When a manganese atom occupying a bismuth lattice site (site 2 of 2) in rhombohedral BaBiO3 in R-3 (1 out of 6) is calculated with r²SCAN+rVV10 (remark: doubtful: the moment doesn't fit the electron count, so bands are partly filled on this k-mesh), the total spin moment ms of the cell is 3.067 μB and the largest atomic spin magnetic moment is 2.806 μB.

When a niobium atom occupying an aluminum lattice site in AlSb (1 out of 16) is calculated with HSE (remark: doubtful: it includes the strain energy of another functional's geometry), the energy of substitution is 2.18 eV.

We ran GGA-PBEsol on a neutral vacancy on the zinc sublattice (site 2 of 6) in Mg3Zn8Ga in Cm (relative to the pure elements, supercell of 36 atoms) and found that its energy of formation is 0.46 eV.

When As substituting for S (site 2 of 3) in P2S5 in C2/c (1 in 40) is calculated with r²SCAN+rVV10, the total spin moment ms of the cell is 1 μB and the largest atomic spin magnetic moment is 0.273 μB.

When a neutral Y vacancy (site 2 of 2) in MgY2HfO6 in R3 (40-atom cell) is calculated with r²SCAN, the average nearest-neighbor outward relaxation at the defect site is 0.261 angstrom and the largest host-atom relaxation distance is 0.283 angstrom.

When Ru5Ge in P2/m is calculated with r²SCAN (remark: doubtful: the cells may differ in a second way, such as a distortion that only some of them made, so their differences needn't come from the stated change), the lattice constant c is 6.091 angstrom.

We ran r²SCAN on a free-standing 2D crystal of ordered Sn0.75Ge0.25S0.25Se1.75 in Cm (1-layer slab) and found that its calculated direct gap Eg,dir is 0.910 eV.

We ran DFT-LDA on HfVTa4Si4 in P4/m and found that its near-Fermi-level density of states (DOS, window half-width ≈ 0.4 eV) is 0.547 states/eV per atom.

We ran WC on the (100) facet of NaLi2CrO4 in I-42m (5.0 Å thick layer) and found that its valence band maximum below the vacuum level is 3.67 eV.

We ran MACE-MPA-0 (machine-learned potential) on Pd5Te in Cmmm (remark: without LO-TO splitting) and found that its highest phonon wavenumber at q = 0 (without LO–TO splitting) is 170 cm^-1.

When NbMoCoAl9 in P312 is calculated with DFT-LDA, the near-Fermi-level density of states (DOS, window half-width ≈ 0.4 eV) is 0.672 states/eV per atom.

We ran r²SCAN on a neutral vacancy on the carbon sublattice (site 1 of 2) in Zr4VC2N3 in Imm2 (relative to the pure elements, supercell of 30 atoms) and found that its energy of formation is 1.10 eV.

We ran r²SCAN+D3(BJ) on a zirconium atom occupying a hafnium lattice site in HfTe3 in P2_1/m (1 out of 8) and found that its near-Fermi-level density of states (DOS, window half-width ≈ 0.4 eV) is 0.296 states/eV per atom.

We ran rev-vdW-DF2 on a bismuth atom occupying a tantalum lattice site in HfZrTaSe6 in P3m1 (1 out of 4) (remark: doubtful: it includes the strain energy of another functional's geometry) and found that its energy of substitution is 1.60 eV.

We ran optPBE-vdW on ordered BeCu2Si0.5Ge0.5Se4 in Imm2 and found that its near-Fermi-level density of states (DOS, window half-width ≈ 0.4 eV) is 0.341 states/eV per atom and its formation energy referenced to the Amm2 phases of BeCu2SiSe4 and BeCu2GeSe4 is -1.622 meV per atom.

We ran GGA-PBEsol on a neutral Si interstitial in Ta2RuNiSi2 in R3m (24-atom cell, from the pure elements) (remark: doubtful: a label or description may not fit the structure that was computed) and found that its energy of formation is 1.31 eV.

We ran MACE-MPA-0 (machine-learned potential) on PbSbO2I in Cmcm and found that its bulk modulus K is 39 GPa.

When the (100) facet of Cu2SiS3 in Cmc2_1 (16.2 Å thick layer) is calculated with DFT-LDA (remark: doubtful: it includes the strain energy of another functional's geometry), the surface formation energy is 0.36 J/m².

When the (010) facet of CsHSe in P2_1/m (11.1 Å thick layer) is calculated with DFT-LDA, the calculated direct gap Eg,dir is 2.402 eV.

When Pd4Ni2Ge2Si in Amm2 is calculated with GGA-PBEsol, the near-Fermi-level density of states (DOS, window half-width ≈ 0.2 eV) is 0.257 states/eV per atom, the arithmetic mean of the Voigt and Reuss shear moduli is 59.78 GPa, the Young's modulus (Voigt–Reuss–Hill average) is 162.4 GPa, the Poisson's ratio (Voigt–Reuss–Hill average) is 0.359, the vL (polycrystal) is 5.245 km/s and the transverse acoustic velocity vT in polycrystalline form is 2.462 km/s.

When a hafnium atom occupying a zirconium lattice site (3-fold site) in Zr3AlC2 MAX phase (1 out of 24) is calculated with r²SCAN-L, the near-Fermi-level density of states (DOS, window half-width ≈ 0.4 eV) is 0.287 states/eV per atom.

We ran GGA-PBEsol on MoPd5 in P-62m (remark: without LO-TO splitting) and found that its highest phonon wavenumber at q = 0 (without LO–TO splitting) is 233 cm^-1.

When ScPt4Au in F-43m is calculated with HSE, the calculated VBM–CBM gap is 0.00 eV.

When S substituting for I in Rb3OI in P63/mmc (1 in 6) is calculated with r²SCAN, the total spin moment ms of the cell is 1 μB and the largest atomic spin magnetic moment is 0.183 μB.